1. anti-K2NiF4-type Ca4Sb2O: r2SCAN+rVV10 misfit strain for the best symmetry-preserving match to Si(001) 16.4 %, minimal coincident interface area (MCIA) with Si(001) at 2% tolerance 148 Å², epitaxial strain on Si(001) (best simple match) 16.4 %
2. MnCoB (space group P4/mbm): DFT-r2SCAN misfit strain for the best symmetry-preserving match to Si(001) 5.3 %, minimal coincident interface area (MCIA) with Si(001) at 2% tolerance 133 Å², ε_misfit for the best simple lattice match to Si(001) without symmetry breaking 5.3 %, epitaxial strain on Si(001) (best simple match) 5.3 %
3. MnNi3Ga (space group I4mm): DFT-r2SCAN misfit strain for the best symmetry-preserving match to Si(001) 3.2 %, minimal coincident interface area (MCIA) with Si(001) at 2% tolerance 237 Å², ε_misfit for the best simple lattice match to Si(001) without symmetry breaking 3.2 %, epitaxial strain on Si(001) (best simple match) 3.2 %